Calculated properties

[r2SCAN] MAX-phase GaZr2C: interband ε2 (3 eV) = 12, interband ε2 (5 eV) = 10
[r2SCAN] InAuPdMg [F-43m]: interband ε2 (3 eV) = 13, interband ε2 (5 eV) = 4.6
[r2SCAN] GaZnIrCa [C2/m]: interband ε2 (0.5 eV) = 53, interband ε2 (0.75 eV) = 39, interband ε2 (1 eV) = 31, interband ε2 (1.25 eV) = 28, interband ε2 (1.5 eV) = 22, interband ε2 (2 eV) = 15
[r2SCAN] Mg6AuZn [I4/mmm]: interband ε2 (3 eV) = 3.6, interband ε2 (5 eV) = 1.1
[r2SCAN] AlZnLaGe2 [P3m1]: interband ε2 (0.5 eV) = 2.9, interband ε2 (0.75 eV) = 12, interband ε2 (1 eV) = 21, interband ε2 (1.25 eV) = 20, interband ε2 (1.5 eV) = 20, interband ε2 (2 eV) = 17
[r2SCAN] Sn2Ga [R-3m]: interband ε2 (0.5 eV) = 58, interband ε2 (0.75 eV) = 25, interband ε2 (1 eV) = 20, interband ε2 (1.25 eV) = 29, interband ε2 (1.5 eV) = 43, interband ε2 (2 eV) = 41
[r2SCAN+rVV10] PtTe [R-3m]: interband ε2 (0.5 eV) = 29, interband ε2 (0.75 eV) = 21, interband ε2 (1 eV) = 21, interband ε2 (1.25 eV) = 23, interband ε2 (1.5 eV) = 21, interband ε2 (2 eV) = 25
[r2SCAN] AlPt2Li4Ge [P-4m2]: interband ε2 (0.5 eV) = 81, interband ε2 (0.75 eV) = 54, interband ε2 (1 eV) = 28, interband ε2 (1.25 eV) = 16, interband ε2 (1.5 eV) = 12, interband ε2 (2 eV) = 4.4
[r2SCAN+rVV10] Zn2Sr2BaGe2 [R-3m]: interband ε2 (3 eV) = 6.3, interband ε2 (5 eV) = 6.0
[r2SCAN] Ni2Y [P6/mmm]: interband ε2 (3 eV) = 15, interband ε2 (5 eV) = 4.1
[r2SCAN+rVV10] Pd2Te3 [R-3c]: interband ε2 (0.5 eV) = 98, interband ε2 (0.75 eV) = 56, interband ε2 (1 eV) = 32, interband ε2 (1.25 eV) = 24, interband ε2 (1.5 eV) = 21, interband ε2 (2 eV) = 21
[r2SCAN] Y6GeAs3S2 [C2/m]: interband ε2 (0.5 eV) = 7.8, interband ε2 (0.75 eV) = 4.2, interband ε2 (1 eV) = 4.8, interband ε2 (1.25 eV) = 6.7, interband ε2 (1.5 eV) = 7.4, interband ε2 (2 eV) = 6.7
[r2SCAN+rVV10] La8IrPt3Te4 [R-3m]: interband ε2 (0.5 eV) = 33, interband ε2 (0.75 eV) = 17, interband ε2 (1 eV) = 15, interband ε2 (1.25 eV) = 11, interband ε2 (1.5 eV) = 8.4, interband ε2 (2 eV) = 3.4
[r2SCAN] Y2RhPtAl4 [Amm2]: interband ε2 (3 eV) = 11, interband ε2 (5 eV) = 8.5
[r2SCAN] ordered Ba0.5Sr0.5B6 [Fm-3m]: interband ε2 (3 eV) = 5.8, interband ε2 (5 eV) = 7.4
[r2SCAN] Cu2Pd8S [Immm]: interband ε2 (3 eV) = 12, interband ε2 (5 eV) = 5.4